When amorphous Ti₄₂Si₈N₅₀ with one Ti atom replaced by Zn (average over sites) is calculated with DFT (r2SCAN) (remark: not checked against measurements; a learned potential made the glass; other atoms move most in some hops; sites were chosen for an easy hop of the host's atom), the Q − Q_self for the vacancy hop, with Ti as the self-diffusing atom (barrier difference less binding) is -0.93 eV.